Computed values

We ran r2SCAN+rVV10 with HSE06 band edges on the spinel MgSc2S4(110)/cuprite Cu2O(110) heterojunction and found that its barrier height for holes going from MgSc2S4 to Cu2O is -1.11 eV and its barrier height for electrons going from Cu2O to MgSc2S4 is -0.457 eV.
When cubic GeTe(100) on top of tetragonal BaO2(001) is calculated with r2SCAN+rVV10, the interface separation energy is 0.407 J/m^2, the shortest nearest-neighbour distance across the interface is 2.99 Å and the interface dipole is 0.382 eV.
We ran r2SCAN+rVV10 on ML WSi2N4 contacted by PtTe2 and found that its energy per unit area to separate the interface into unrelaxed slabs is 0.274 J/m^2, its interlayer distance is 3.54 Å, its WF of the contact is 4.42 eV and its vacuum level change (sheet-covered minus bare surface) is -0.184 eV.
When RuSn on amorphous ZrO2 is calculated with r2SCAN meta-GGA (remark: a learned potential made the glass), the vacuum work function of the electrode cleaved from the insulator is 4.38 eV and the work per unit area to separate the interface without relaxation is 0.403 J/m^2.
We ran r2SCAN+rVV10 on orthorhombic GeS(100) on top of zinc-blende ZnTe(110) and found that its interface separation energy is 0.254 J/m^2, its shortest nearest-neighbour distance across the interface is 3.50 Å and its interface dipole is 0.0896 eV.
When fcc Cu(111) on top of tetragonal ScPO4(100) is calculated with r2SCAN+rVV10, the shortest nearest-neighbour distance across the interface is 2.07 Å and the interface dipole is 0.452 eV.
When hexagonal NdGa2(10-11) on top of fcc Al(100) is calculated with r2SCAN+rVV10, the interface separation energy is 2.01 J/m^2, the shortest nearest-neighbour distance across the interface is 2.54 Å and the Φ(NdGa2) − Φ(Al) is -0.399 eV.
When a fcc Pt(111) contact on orthorhombic InGaN2(010) [wurtzite (10-10)] is calculated with r2SCAN+rVV10 with HSE06 band edges (remark: this method failed a lab check: a barrier's change between two metals on one substrate), the φBn is 0.459 eV and the φBp is 1.14 eV.
We ran r2SCAN+rVV10 with HSE06 band edges on the hexagonal ZnO(11-20)/tetragonal HfO2(100) heterojunction, coincidence cell 2 and found that its barrier height for holes going from ZnO to HfO2 is 1.00 eV and its barrier height for electrons going from HfO2 to ZnO is -2.78 eV. As measured, the interface of HfO2 with ZnO has a conduction band offset of 2.29 eV (HfO2's edge is the higher).
We ran r2SCAN+rVV10 with HSE06 band edges on a bcc V(100) contact on orthorhombic RuSb2(101) (remark: this method failed a lab check: a barrier's change between two metals on one substrate) and found that its φBn is 0.384 eV and its φBp is 0.137 eV.
We ran r2SCAN+rVV10 on zinc-blende ZnTe(110) on top of MoSi2-type OsAl2(001), coincidence cell 2 and found that its interface separation energy is 1.10 J/m^2, its shortest nearest-neighbour distance across the interface is 2.47 Å and its interface dipole is 1.46 eV.
We ran r2SCAN+rVV10 on CaCu5-type ThIr5(0001) on top of orthorhombic GeF2(101) (remark: this method failed a lab check: work of separation) and found that its interface separation energy is 1.78 J/m^2.
We ran r2SCAN+rVV10 on tetragonal Sn(110) on top of δ-NbN(100) and found that its interface separation energy is 1.19 J/m^2, its shortest nearest-neighbour distance across the interface is 2.94 Å and its Φ(Sn) − Φ(NbN) is 1.44 eV.
We ran the Wannier-Mott model (on r2SCAN's masses and permittivity) on zinc indium tin oxide (ZnIn2SnO6) (R3) (remark: by the Wannier-Mott model) and found that its calculated electron–hole binding energy counted in the optical gap E_opt is 0.13 eV.
We ran r2SCAN+rVV10 on tetragonal BaTiO3(210) on top of cubic Li2Te(111) and found that its interface separation energy is 0.898 J/m^2 and its shortest nearest-neighbour distance across the interface is 1.78 Å.
When the Sr5Si3/Si(110) interface is calculated with r2SCAN meta-GGA, the energy per unit interface area is 0.580 J/m^2.
When the tetragonal AgInSe2(110)/tetragonal GeO2(100) heterojunction is calculated with r2SCAN+rVV10 with HSE06 band edges, the barrier height for holes going from AgInSe2 to GeO2 is 2.90 eV and the barrier height for electrons going from GeO2 to AgInSe2 is 0.0328 eV.
We ran r2SCAN+rVV10 with HSE06 band edges on the cubic GeTe(110)/cubic Ge(100) heterojunction, coincidence cell 4 and found that its barrier height for holes going from GeTe to Ge is 0.119 eV and its barrier height for electrons going from Ge to GeTe is -0.270 eV.
When the KBr(001)–Cr(110) interface is calculated with r2SCAN+rVV10, the interfacial distance is 2.71 Å.
We ran r2SCAN+rVV10 with HSE06 band edges on the orthorhombic CaSO4(001)/hexagonal MoTe2(0001) heterojunction, coincidence cell 2 and found that its barrier height for holes going from CaSO4 to MoTe2 is -3.40 eV and its barrier height for electrons going from MoTe2 to CaSO4 is 3.61 eV.
When tetragonal K2MgH4(001) on top of cubic BaSnO3(100), coincidence cell 3 is calculated with r2SCAN+rVV10, the interface separation energy is 1.47 J/m^2, the shortest nearest-neighbour distance across the interface is 1.83 Å and the interface dipole is -3.17 eV.
When ML GeSe contacted by Au(111) is calculated with r2SCAN+rVV10 with HSE06 band edges (remark: this method failed a lab check: a barrier's change between two contacts, against spectra), the φBn is 1.17 eV and the φBp is 0.700 eV.
We ran r2SCAN+rVV10 on fcc Au(110) on top of orthorhombic Rh2S3(100), coincidence cell 2 (remark: this method failed a lab check: work of separation) and found that its interface separation energy is 1.47 J/m^2.
When Cd3Te2S (Cc) is calculated with HSE06 hybrid DFT, the calculated band gap Eg is 1.49 eV.